We ran rVV10 on a Sb substitutional on Se (Sb_Se) (6-fold site) in Ge₂Se₃ (R3̄m, rhombohedral) (1 in 21) and found that its density of states within about 0.4 eV of the Fermi level is 0.476 states/eV per atom.